* free-standing (110) slab of tetragonal (P42/nmc) HfO₂ with 2 cation layers, indexed in a 3.6 × 3.6 × 5.2 Å basis, double-sided H₂O adsorption, 2 per side per 26 Å² cell: r²SCAN+rVV10 (remark: the same calculation in HSE06 missed its lab check; sensitive to the arrangement of H; the k-mesh can miss a band edge) mean bulk-based ionization potential (IP) of the top and bottom surfaces 5.79 eV
* the gas-phase dissociation TeMe(SH) → Te(SH) + CH3: CCSD(T)//ωB97X-D3(BJ) (remark: not checked against measurements) bond dissociation energy D_0 2.17 eV